Task: estimate the LAK on r2SCAN geometries result for 3C-SiC:Mn (F-43m, [Mn] = 1.5×10²¹ cm⁻³, 3.12% of C sites) (neutral-dopant supercell, cell held at the pristine r2SCAN lattice, mirror-only site symmetry, spin-orbit coupling omitted) (remark: not checked against measurements; another form is close in energy, and other methods may prefer it).
Answer: shift on doping of the fourth-lowest level into which the conduction band edge splits (minority spin) 0.338 eV and spectral weight of the fourth-lowest level into which the conduction band edge splits (minority spin) 42 %